wurtzite AlP (space group P6₃mc, no. 186)
functional: WC
remark: without LO-TO splitting
ω_max(Γ): 433 1/cm

β-GaN, ε = +1.5% along [111], all other strain components zero
functional: PBEsol
energy relative to the unstrained structure: 2.996 meV per atom
σ (uniaxial, tension positive): 5.743 GPa

lonsdaleite (C), (0001) in-plane biaxial strain of +1%
functional: PBEsol
reciprocal of the direction-averaged inverse hole effective mass: 0.456 m_0
energy relative to the unstrained structure: 4.378 meV per atom
average in-plane stress (σ_xx + σ_yy)/2 (tensile > 0): 12.64 GPa
measured: unstrained C (diamond, Fd-3m): hole mass = 0.75 m_e (Hall effective mass)

TiGeO₄ (space group Cmmm, no. 65), (100) plane strained biaxially by +2%, remaining dimensions unchanged
functional: PET-MAD-S 1.6 (machine-learned potential)
energy relative to the unstrained structure: 14.42 meV per atom
average in-plane stress (σ_xx + σ_yy)/2 (tensile > 0): 11.20 GPa

SnGe₄STe₄ (space group R3m, no. 160)
functional: rev-vdW-DF2
lattice parameter a: 4.192 angstrom
unit-cell parameter c: 53.38 angstrom
density ρ: 5.837 g/cm³
mean nearest-neighbour distance: 2.830 angstrom
shortest S–neighbor distance in the first coordination shell: 2.752 angstrom
distance from S to its farthest first-shell neighbor: 3.045 angstrom

Cd2PI (space group P3m1)
functional: r2SCAN
theoretical energy gap: 0.45 eV

GeSb₂Te₄ (space group R-3m, no. 166), (0001) in-plane biaxial strain of +1%
functional: WC
remark: doubtful
DOS within ~0.2 eV of E_F: 0.368 states/eV per atom

Gd2MnAlO6 (space group R-3)
functional: PBE
density ρ: 7.337 g/cm³
mean nearest-neighbour distance: 1.997 angstrom
lattice parameter a: 5.454 angstrom
unit-cell parameter c: 12.98 angstrom
average distance from the Gd site to its 3 nearest neighbors: 2.284 angstrom

MgIn₂H₈ (space group P-3m1, no. 164)
functional: rev-vdW-DF2
volume per atom: 14.7 Å3/atom

La2ScAlO6 (space group R-3), +1.6% biaxial strain in the (0001) plane, other dimensions held
functional: PBEsol
theoretical energy gap: 4.22 eV

Hf3W2Si3 (space group P63/mcm)
functional: PBEsol
DOS within ~0.4 eV of E_F: 0.494 states/eV per atom

marcasite FeS2 (space group Pnnm), -1% biaxial strain in the (001) plane
functional: LDA
distance from Fe to its farthest first-shell neighbor: 2.194 angstrom
ε_zz (z normal to the (001) plane): 0.552 %